First-principles data

At the r2SCAN on HSE06 geometries level, Al on Ga's site next to Ti on Ga's site in β-Ga2O3 in C2/m (charge 0, spin 1/2, on the Ga site with 6 O at a mean 2.00 Å and the Ga site with 6 O at a mean 2.00 Å, about C1 symmetry) shows a net spin on all the Al atoms of 0.01 electrons, a net spin on all the Ga atoms of 0.03 electrons, a net spin on all the O atoms of 0.09 electrons and a net spin on all the Ti atoms of 0.89 electrons.
At the rev-vdW-DF2 level, the reaction Rh(hfac)(CO)2* → Rh(CO)2* + hfac* on Rh(111) precovered with 2.5 I per nm² (1.57 nm² cell, hfac: hexafluoroacetylacetonate) (remark: the barrier may be too high, as the path starts above the reactants' lowest state) shows a Rh-O distance in the transition state (breaking bond) of 2.87 Å, a magnitude of the transition state's imaginary frequency (rigid slab) of 65 cm-1, a net Bader charge on the adsorbate in the transition state of -1.24 e and a zero-point correction to the forward barrier of -0.03 eV.
At the HSE06 (partly with r2SCAN force constants) + T-matrix and Boltzmann transport level, Ga<sub>Zn</sub> in zincblende ZnSe in No. 216 (charge state +1, free-carrier scattering neglected) (remark: the same calculation in r2SCAN missed its lab check on dopants that give free carriers; the defect's scattering is probably a little low) shows a lattice thermal conductivity at 300 K (1e17 defects/cm³) of 17.5 W/(m K), a lattice thermal conductivity at 300 K (1e18 defects/cm³) of 17.5 W/(m K), a lattice thermal conductivity at 300 K (1e19 defects/cm³) of 17.4 W/(m K), a lattice thermal conductivity at 300 K (1e20 defects/cm³) of 16.3 W/(m K) and a lattice thermal conductivity at 300 K (1e21 defects/cm³) of 11.9 W/(m K).
At the TASK on r2SCAN geometries level, Zn<sub>2</sub>SnO<sub>4</sub> (P<sub>4122</sub>) with Ce at 3.1×10²¹ cm⁻³ on 12.5% of Zn sites (periodic supercell, dopant charge state q = 0, site next to 4 O, undoped r2SCAN cell parameters, SOC not included) (remark: not checked against measurements; one dopant per cell can't show mixed charge states) shows a number of free electrons per dopant of 1.
At the ωB97M-V//ωB97X-D3(BJ) level, the gas-phase reaction Mo(N(CH3)2)4 + Si(OH)(NH2)3 → Mo(OSi(NH2)3)(N(CH3)2)3 + HN(CH3)2 (second reactant: a molecular model of a silanol on nitride; surface modeled: silicon nitride) (remark: not checked against measurements; the new group bends back onto the metal, which a surface may not allow) shows a reaction enthalpy at 298 K of -33.7 kJ/mol, a Gibbs energy of reaction at 100 °C and 1 bar of -31.2 kJ/mol, a Gibbs energy of reaction at 200 °C and 1 bar of -30.4 kJ/mol, a Gibbs energy of reaction at 300 °C and 1 bar of -29.4 kJ/mol and a Gibbs energy of reaction at 400 °C and 1 bar of -28.4 kJ/mol.
At the HSE06 on r2SCAN+rVV10 geometries level, monoclinic (P21/c) ZrO2 with La on 6.25% of the cation sites, Sc on 6.25% of the cation sites and compensating vacancies on 3.12% of the O sites (stress-free, one quasi-random Zr28La2Sc2O62 cell) (remark: not checked against measurements) shows a calculated band gap (counting any defect levels) of 5.30 eV.
At the RPBE//r2SCAN+rVV10 level, the reaction SiH4 → SiH3* + H* (dissociative adsorption) on Al(111) clean surface (1.10 nm² slab cell) (remark: r2SCAN+rVV10 missed its lab check on barriers; a barrierless path may exist; a higher saddle may lie on the way) shows an activation barrier (from the adsorbed state) of 0.88 eV, a transition-state energy (relative to the separated reactants) of 0.96 eV, a reverse barrier of 0.40 eV and an overall barrier (largest rise from any state to a later one) of 0.96 eV.
According to binary-encounter-Bethe (BEB) theory on Hartree-Fock orbitals with an ωB97M-V threshold, gaseous S(NMe2)2 (name: bis(dimethylamido)sulfur) (remark: not checked against measurements) has a total electron-impact ionization cross section at 70 eV of 18.7 Å², a total electron-impact ionization cross section at 100 eV of 18.3 Å², a total electron-impact ionization cross section at 200 eV of 14.5 Å², a total electron-impact ionization cross section at 500 eV of 8.48 Å² and a total electron-impact ionization cross section at 1000 eV of 5.13 Å².
At the DD-r2SCAN level, Rh on C's site in C in Fd-3m (net spin 0 μB at charge +1 and 1 μB at charge 0) (remark: such values missed their lab check) shows an emission width at 0 K (electron capture at charge +1) of 0.24 eV and an emission width at 0 K (hole capture at charge 0) of 0.26 eV.
According to r2SCAN with a full core hole, an O atom (neighbours Ga at 1.85 Å (which has 4 O), In at 2.08 Å (6 O), In at 2.16 Å (6 O)) in a-InGaO (In:Ga = 3:1) (quenched, defect-free, sample ID 6, 1 eV broadening applied, energy calibrant: measured ZnO peak) (remark: not checked against measurements; a learned potential made the glass) has a peak cross-section of the O K-edge absorption (1st of 2 peaks) of 1.12 Mb and a peak cross-section of the O K-edge absorption (2nd of 2 peaks) of 0.92 Mb.
At the PBE0-D3(BJ)/SMD//B3LYP-D4 with no outer waters level, the aqueous conversion of [In(C6H4O2)3]³⁻ (distorted octahedral, singlet, ligand bound by 6 phenolic O) to [In(C6H4O2)2(C6H5O2)(OH)]³⁻ (octahedral, singlet, ligand bound by 5 phenolic O, protonated at phenolic O) (balanced by liquid water; ligand, in any protonation state: catecholate) (remark: not checked against measurements) shows a standard Gibbs energy change at 25 °C of 28.5 kJ/mol.
According to PBEsol, Sb substituting for Si at the coincidence interface of tetragonal MoSi2(110) with Ti-terminated TiN(111) (one solute atom per 0.71 nm², matched at 4:9 surface cells, rotated by 0.1°, TiN strained by 0.9% and 0.6%) (remark: not checked against measurements; an idealized interface, with no sites tried inside the TiN) has a segregation energy from a substitutional site in bulk MoSi2 (negative if bound) (most stable site) of -0.53 eV.
According to r2SCAN ΔSCF on r2SCAN+rVV10 geometries, a surface Hf atom (bonded to 6 O, and to N of the adsorbate; 0.8 Å below the adsorbate-free surface's top heavy atom; one of 2 alike) beside intact adsorbed Zr(NMe2)4 on clean monoclinic HfO<sub>2</sub>(-111) slab (0.76 nm⁻² coverage) (remark: its lab check passed, but had no case like this; less sure for a transition metal in a compound) has a core-level Hf 4f7/2 binding-energy shift (relative to the substrate's own line) of -0.22 eV, an initial-state part of the Hf 4f7/2 shift (relative to the substrate's own line) of -0.21 eV and a final-state (screening) part of the Hf 4f7/2 shift (relative to the substrate's own line) of -0.01 eV.
At the ωB97M-V/C-PCM//B3LYP-D4 level, H<sub>3</sub>PO<sub>4</sub> attack on a Ge(OH)<sub>3</sub>-OSiH<sub>3</sub> cluster representing oxidized SiGe with Ge–O bond rupture in aqueous medium (1 extra explicit H2O, etchant concentration 1 mol/L, stepwise via adduct) (remark: this method missed its lab check) shows a Gibbs energy of the reactant complex relative to the separated reactants (25 °C) of 25.4 kJ/mol, a Gibbs energy of the first transition state relative to the separated reactants (Ge-O forms, 25 °C) of 10.8 kJ/mol, a Gibbs energy of the first intermediate relative to the separated reactants (adduct, 25 °C) of 0.6 kJ/mol, a Gibbs energy of the second transition state relative to the separated reactants (H transfer, 25 °C) of 38.6 kJ/mol, a Gibbs energy of the second intermediate relative to the separated reactants (adduct, 25 °C) of 25.4 kJ/mol and a Gibbs energy of the third transition state relative to the separated reactants (Ge-O breaks, 25 °C) of 37.7 kJ/mol.
According to r2SCAN, the fcc Cu Σ13 (510)[001] symmetric tilt grain boundary containing Ni (area per solute atom of 0.98 nm²) (remark: this method missed its lab check) has a segregation energy from a substitutional site in bulk Cu (negative if bound) (most stable site) of 0.01 eV.
At the CCSD(T)//ωB97X-D3(BJ) level, the gas-phase formation of Mo(CH<sub>3</sub>CH<sub>2</sub>O)Cl<sub>3</sub> and HCl from MoCl<sub>4</sub> and CH<sub>3</sub>CH<sub>2</sub>OH by protonolysis (remark: the same calculation in ωB97M-V missed its lab check on transition metals' reaction enthalpies) shows a reaction enthalpy at 298 K of 4.3 kJ/mol.
At the r2SCAN+rVV10//rev-vdW-DF2 level, the elementary step CH<sub>2</sub>CCH<sub>2</sub>* + * → CH<sub>2</sub>CCH* + H* on NiAl(100) with Al termination (remark: the same calculation in rev-vdW-DF2 missed its lab check) shows an activation barrier from the adsorbed reactant of 1.10 eV and an energy of the transition state relative to the gas-phase reactant of -1.96 eV.
At the r2SCAN level, an O atom (bonded to 4 In at 2.16 to 2.45 Å) in a-InZnO (In:Zn = 5:1) (non-defective cell, melt-quench realization 3) (remark: such values missed their lab check; a learned potential made the glass) shows a quadrupole coupling C_Q of ¹⁷O of 3.34 MHz and a field-gradient asymmetry η of 0.59.
At the HSE06 level, W<sub>Al</sub> in 2H-AlN (charge +1, spin 1, about C3v symmetry, nucleus: Al with 4 N at 1.87 to 1.90 Å, 3.19 Å from the atom with the most spin, mean of 6 alike) (remark: the isotropic part lacks core polarization) shows an isotropic ²⁷Al hyperfine coupling a of 9.95 MHz and an axial ²⁷Al hyperfine coupling b (A∥ = a + 2b) of 0.98 MHz.
According to r2SCAN ΔSCF, an In atom (with a share of the trapped electrons; neighbours O at 2.16, 2.18, 2.23 and 2.28 Å; nearest metal Ga at 2.86 Å; 2.08 Å from the defect) at an O vacancy holding one H (charge -1; as H on metal; the missing O was bonded to 2 In, 1 Ga and 1 Zn; nearest metals Ga at 1.8 Å, In at 2.1 Å, In at 2.2 Å, Zn at 2.2 Å and In at 3.5 Å) in amorphous In-Ga-Zn-O (In:Ga:Zn = 5:1:3) (remark: not checked against measurements; a learned potential made the glass; it may ionize in a larger cell; metals trap two of the electrons, and in HSE06 such forms are almost never as stable as charge +1; without the cell's charged background, about 0.2 eV higher per unit of positive charge) has a core-level In 3d binding-energy shift (relative to its element's mean in the defect-free film) of -0.56 eV.
According to r2SCAN, a Zn atom (bonded to 4 O; 3.94 Å from the defect) at an O vacancy with one H 2.8 Å away (charge -1; as H on metal; the missing O was bonded to 1 Ga and 2 Zn; the metals nearest to the vacant site are Zn at 1.5 Å, Ga at 1.6 Å, Zn at 1.9 Å, Zn at 3.2 Å and Zn at 3.5 Å) in a-GaZnO (Ga:Zn = 1:5) (remark: such values missed their lab check; a learned potential made the glass; metals trap two of the electrons, and in HSE06 such forms are almost never as stable as charge +1; the sign means little, as η is near 1) has a quadrupole coupling C_Q of ⁶⁷Zn of 21.0 MHz and a field-gradient asymmetry η of 0.93.
According to ωB97M-V/SMD//B3LYP-D4, the second transition state in the aqueous cleavage of the Si-Si bond of Si(SiH<sub>3</sub>)(OH)<sub>2</sub>-SiH<sub>3</sub> (a cluster model of silicon) by OH⁻ (2 further explicit waters, etchant at 1 mol/L, associative path; at this point: Si-Si breaks) has a Si-Si Wiberg bond order (bond to the leaving group) of 0.36, an intrinsic atomic orbital charge on the central Si of 1.41 e and an intrinsic atomic orbital charge on the leaving Si of -0.15 e.
According to HSE06-D3(BJ)//r2SCAN+rVV10, the reaction H2S(g) → SH* + H* (dissociative adsorption) at facing atoms of two dimer rows (bare Si and bare Si) on clean Si(001)-2×1 (2.36 nm² cell) (remark: r2SCAN+rVV10 missed its lab check on barriers; a state with two lone dangling bonds may have a lower, spin-polarized form) has an activation barrier (from the adsorbed state) of 0.29 eV, a transition-state energy (relative to the separated reactants) of -0.80 eV and a reverse barrier of 1.60 eV.
At the optB88-vdW//rev-vdW-DF2 level, the reaction HfBr2* → HfBr* + Br* on Hf/N-terminated HfN(100) (remark: the same calculation in rev-vdW-DF2 missed its lab check) shows an activation barrier from the adsorbed reactant of 1.06 eV.
According to PBEsol ΔSCF on r2SCAN+rVV10 geometries, a C atom (in C4H11N2Zr; bonded to 2 H, N and Zr, and to Zr of the surface) of the adsorbed product of the step O-Zr(NMe2)3* → O-Zr(NMe2)(NMeCH2)* + HNMe2 (earlier: Zr(NMe2)4 binds at O-H and loses NMe2 as HNMe2) on hydroxylated monoclinic ZrO2(-111), with 4.5 bridging OH per nm² (coverage 0.75 per nm²) (remark: its lab check passed, but had no case like this; the product may have lower forms) has a core-level C 1s binding energy (from the vacuum level of the adsorbate-free surface, calibrated to one measured line) of 288.65 eV.
According to CCSD(T)//ωB97X-D3(BJ), the gas-phase dissociative electron attachment e⁻ + Rh(acac) → Rh⁻ + acac (acac: acetylacetonato) (remark: not checked against measurements; a ground state's spin is unsure; an atom's spin-orbit lowering may be too small) has a thermochemical threshold energy at 0 K of 2.21 eV.
At the PBE0-D3(BJ) on r2SCAN+rVV10 geometries level, one Kr atom in Y<sub>2</sub>Si<sub>2</sub>O<sub>7</sub> glass (at one cell's bottleneck, in a ring of 2 Y, 3 Si and 5 O atoms, centred 1.69 Å from the nearest atom of the undisturbed glass, closest contact Kr to O 2.53 Å) (remark: not checked against measurements; a learned potential made the glass; bonds of the glass change) shows a barrier to permeation (highest point of the easiest path through the glass, relative to the free gas) of 3.72 eV and a barrier to diffusion (highest point of the easiest path through the glass, relative to the lowest site) of 2.99 eV.
At the rev-vdW-DF2//r2SCAN+rVV10 level, the etch step *OH + *OH → *O + H2O(g) (H2O forming from OH and a neighbouring OH; once the site has reacted with 2 HBr) on adsorbate-free IrO<sub>2</sub>(110) (lateral cell area of 1.20 nm²) (remark: not checked against measurements; the initial surface may have a lower form) shows an activation barrier of 2.49 eV and a reverse barrier (from the adsorbed products) of 1.13 eV.
At the r2SCAN level, Hf at the Σ7 (321)[-111] symmetric tilt grain boundary in bcc Mo (Mo substitutional site, 2.3 Å off the boundary plane, 1 solute/0.93 nm²) (remark: this method missed its lab check) shows a segregation energy from a substitutional site in bulk Mo (negative if bound) of -0.29 eV.
At the DD-PBE0 on HSE06 geometries level, the Fe<sub>Ga</sub>–Be<sub>i</sub> center in alpha-GaN (charge +2, spin 5/2, about Cs symmetry, nucleus: N with 3 Ga at 1.94 to 1.96 Å and 1 Fe at 1.96 Å, 1.96 Å from the atom with the most spin) shows an isotropic ¹⁴N hyperfine coupling a of 5.16 MHz, an axial ¹⁴N hyperfine coupling b (A∥ = a + 2b) of 0.99 MHz, a quadrupole coupling eQVzz/h of ¹⁴N of -0.53 MHz and a net spin on the atom (in its Voronoi cell) of 0.189 electrons.
According to r2SCAN-D4//ωB97X-D3(BJ), the gas-phase dissociative electron attachment e⁻ + NbF5(NMe3) → NbF5⁻ + NMe3 (remark: not checked against measurements) has a thermochemical threshold energy at 0 K of -0.29 eV.
According to r2SCAN with half a core hole, an O atom (neighbours Ga at 1.84 Å (which has 5 O), Ga at 1.85 Å (4 O), Ga at 1.94 Å (5 O), Ga at 2.30 Å (5 O)) in a-GaZnO (Ga:Zn = 5:1) (quenched, defect-free, sample ID 2, 1 eV broadening applied, energy calibrant: measured ZnO peak) (remark: not checked against measurements; a learned potential made the glass) has a peak cross-section of the O K-edge absorption (1st of 4 peaks) of 1.05 Mb, a peak cross-section of the O K-edge absorption (2nd of 4 peaks) of 1.18 Mb, a peak cross-section of the O K-edge absorption (3rd of 4 peaks) of 0.87 Mb and a peak cross-section of the O K-edge absorption (4th of 4 peaks) of 0.57 Mb.